Simulation summary

[r2SCAN meta-GGA] scheelite-type NaO4I(001), 8.5 Å thick: electron affinity = 5.75 eV
[MACE-MPA-0+D3(BJ) (machine-learned potential)] MoWS2Se2 (space group P-6m2), chromium dopant on a molybdenum site, 1-in-4 replacement: ΔE_sub = 1.34 eV
[PET-MAD-S 1.6 (machine-learned potential)] CdSrF4(11-20) (space group R-3m), 4.0 Å thick: surface energy = 0.53 J m-2
[GGA-PBEsol] Zr3HfC4 (space group P4/mmm): near-Fermi-level density of states (DOS, window half-width ≈ 0.4 eV) = 0.154 states/eV per atom
[RPBE] Ag2BrCl (space group P4/mmm) (remark: doubtful: it includes the strain energy of another functional's geometry): enthalpy of mixing ΔH_mix from the Fm-3m end members AgBr and AgCl = 2.884 meV/atom
[TPSS] Hf2Se3S, isolated sheet: calculated energy band gap = 0.72 eV
[optB88-vdW] B5N3As2 (space group R3m), tin dopant on an arsenic site (site 2 of 2), Sn doping level: 25%: near-Fermi-level density of states (DOS, window half-width ≈ 0.4 eV) = 0.116 states/eV per atom
[r2SCAN meta-GGA] NbTaTeSe7 (space group P1): near-Fermi-level density of states (DOS, window half-width ≈ 0.4 eV) = 0.262 states/eV per atom, enthalpy of mixing ΔH_mix from the P422 end members TaNbTe8 and TaNbSe8 = 2.390 meV/atom